Simulation summary

We ran r²SCAN on HfO2:(Sr,Mo) in the polar Pca2₁ phase, on 6.25% and 6.25% of cation sites respectively (stress-free, one quasi-random Hf28Sr2Mo2O64 cell, single domain, axis 1 the long one and 3 along the polarization as counted from fluorite) (remark: not checked against measurements; uncertain, as one strain is very soft) and found that its piezoelectric constant d33 is -2.5 pm/V, its piezoelectric constant d31 is -11.2 pm/V, its piezoelectric constant d32 is -1.8 pm/V, its piezoelectric constant d15 is -5.9 pm/V and its piezoelectric constant d24 is 7.9 pm/V.
When HfO2:(Y,V) in the polar Pca2₁ phase, on 3.12% and 3.12% of cation sites respectively (stress-free, one quasi-random Hf30YVO64 cell, single domain, axis 1 the long one and 3 along the polarization as counted from fluorite) is calculated with r2SCAN+rVV10 (remark: not checked against measurements), the piezoelectric constant d33 is -2.1 pm/V, the piezoelectric constant d31 is -5.8 pm/V, the piezoelectric constant d32 is -2.1 pm/V, the piezoelectric constant d15 is -4.5 pm/V, the piezoelectric constant d24 is 6.9 pm/V and the piezoelectric constant d33,f of a clamped film (along c) is -4.22 pm/V.